First-principles data

| Crystal | Case | Method | Remark | C_Q(¹⁷O) [MHz] |
|---|---|---|---|---|
| amorphous InGaZnO4 | O atom (bonded to 1 Ga and 2 Zn; 3.22 Å from the defect) at an O vacancy (charge +2; the missing O was bonded to 2 In and 1 Zn; nearest metals Zn at 2.0 Å, In at 2.1 Å, In at 2.3 Å, Zn at 2.7 Å and Zn at 3.1 Å) | LAK on r²SCAN geometries | such values missed their lab check; a learned potential made the glass | 4.68 |